Calculated properties

Task: estimate the DD-PBE0 on HSE06 geometries result for an interstitial oxygen atom complexed with substitutional scandium on the silicon site in 4H-SiC (4H polytype, charge +1, spin 1, on the quasi-cubic site of Si, about C1 symmetry, nucleus: Sc with 1 O at 2.03 Å and 5 C at 2.08 to 2.63 Å, part of the defect, 2.48 Å from the atom with the most spin) (remark: transition-metal guests' couplings missed their lab check; the ground state is unsure; the orbital term is left out, and may be large).
Answer: a_iso(⁴⁵Sc) -14.4 MHz and axial anisotropic part b of the scandium-45 hyperfine tensor (A∥ = a + 2b) 14.9 MHz

Task: estimate the r2SCAN on HSE06 geometries result for substitutional scandium on the gallium site complexed with substitutional calcium on the gallium site in wurtzite GaN (charge +1, spin 1, about Cs symmetry, nucleus: Sc with 4 N at 2.02 to 2.08 Å, part of the defect, 4.84 Å from the atom with the most spin) (remark: transition-metal guests' couplings missed their lab check).
Answer: a_iso(⁴⁵Sc) -0.29 MHz and axial anisotropic part b of the scandium-45 hyperfine tensor (A∥ = a + 2b) -0.09 MHz

Task: estimate the DD-PBE0 on HSE06 geometries result for substitutional scandium on the zirconium site complexed with substitutional chlorine on the oxygen site in m-ZrO₂ (charge -1, spin 1/2, on the O site with 3 Zr at a mean 2.09 Å, about C1 symmetry, nucleus: Sc with 6 O at 2.03 to 2.61 Å and 1 Cl at 2.40 Å, part of the defect, 4.63 Å from the atom with the most spin) (remark: transition-metal guests' couplings missed their lab check).
Answer: a_iso(⁴⁵Sc) 0.66 MHz and axial anisotropic part b of the scandium-45 hyperfine tensor (A∥ = a + 2b) 0.17 MHz

Q: What does DD-PBE0 on HSE06 geometries give for substitutional scandium on the hafnium site complexed with substitutional sulfur on the oxygen site in monoclinic HfO₂ (charge 0, spin 1/2, on the O site with 3 Hf at a mean 2.08 Å, about C1 symmetry, nucleus: Sc with 6 O at 2.06 to 2.39 Å and 1 S at 2.41 Å, part of the defect, 2.41 Å from the atom with the most spin) (remark: transition-metal guests' couplings missed their lab check; this charge is never the stable one)?
A: The a_iso(⁴⁵Sc) is 11.4 MHz and the axial anisotropic part b of the scandium-45 hyperfine tensor (A∥ = a + 2b) is 4.86 MHz.